Computed values

| crystal | space group | system | method | remark | change in the rigid work of separation per Sc atom (from the pure crystal's) [eV] | peak traction (in rigid separation, estimated at r2SCAN's peak opening) [GPa] | relative change in the peak traction (from the pure crystal's, estimated at r2SCAN's peak opening) [%] |
|---|---|---|---|---|---|---|---|
| AlN | P63mc, hexagonal | cleavage along a (10-10) plane doped with Sc at Al sites, wurtzite, 1.62 Sc atoms/nm² (1 per 4 primitive surface cells), charge-neutral supercell, cleaved across an interlayer spacing of 1.79 Å, both faces terminated by Al and N | r2SCAN+rVV10 on r2SCAN geometries | not checked against measurements | -0.91 | 43.3 | -4.5 |